Computed values

crystal	space group	theory	result
LaMg2Cu	Cmcm	r2SCAN	electrons per atom (filled shells, La 5d) 2.9; band centre from the Fermi level (filled shells, La 5d) -1.67 eV; electrons per atom (filled shells, La 4f) 0.1; band centre from the Fermi level (filled shells, La 4f) -1.28 eV; electrons per atom (filled shells, Cu 3d) 9.8; band centre from the Fermi level (filled shells, Cu 3d) -3.29 eV
Ca2Pd3Si5	Ibam	r2SCAN	plasma frequency 3.51 eV; rms Fermi velocity 5.16 ×10⁵ m/s; resistivity times mean free path 22.2 ×10⁻¹⁶ Ω m²; lowest plasma frequency 2.96 eV; highest plasma frequency 3.76 eV; resistivity times mean free path along best axis 19.6 ×10⁻¹⁶ Ω m²